rhombohedral MgCN2 [R-3m, No. 166], +0.75% biaxial strain in the (0001) plane by hybrid DFT (HSE06) -> ε_⊥ (normal to the (0001) plane) -0.225 %
InAl4P5 [R3m], at 1.5 GPa by OFR2 -> volume per atom 21.0 Å3/atom
trigonal Ti4Hf2CN5 [P3m1, No. 156] by DFT (PBEsol) -> DOS within ~0.4 eV of E_F 0.350 states/eV per atom, Voigt–Reuss–Hill shear modulus 191.5 GPa, VRH Young's modulus 468.3 GPa, C11 526.1 GPa, C12 140.3 GPa, C13 175.9 GPa
rhombohedral Rh3IrYCa [R3m, No. 160] by HSEsol -> volume per atom 17.0 Å3/atom